* Mg₅STe₄ (I4̄m2, #119): r2SCAN+rVV10 V/N 30.8 Å^3/atom
* NiS₃Y₄ (011̄5) surface (R3̄m, #166): r2SCAN electron work function 2.75 eV
* Li2BaPt (Pmmn), start: r²SCAN: G0W0 from r2SCAN τ_e at 2 eV (G₀W₀) 3.2 fs, G0W0 electron inelastic mean free path at 2 eV 1.03 nm, G0W0 electron inelastic mean free path at 5 eV 0.4 nm
* Bi₄Se₃Te₃ (R3m, #160), temperature: 600, bands: hse06, doping: 20: Boltzmann transport with scattering in proportion to the density of states (r2SCAN's bands fitted to HSE06's, with spin-orbit coupling) Seebeck coefficient at 600 K and an electron concentration of 10²⁰ cm⁻³ with a scattering rate proportional to the density of states -31 uV/K, Seebeck coefficient at 600 K and a hole concentration of 10²⁰ cm⁻³ (scattering rate proportional to the DOS) 38 uV/K
* Zr3TaFe8 (R3m), (11-20) surface: r2SCAN surface formation energy 2.56 J/m^2
* HoCrTeO6 (P-31c), (0001) surface: r2SCAN+U+rVV10 surface formation energy 1.70 J/m^2
* Se₃Sr (Pc, #7): HSE06 calculated electronic band gap 1.27 eV
* SnSiTe3 (P-31m), (10-13) surface: r2SCAN+rVV10 surface formation energy 0.28 J/m^2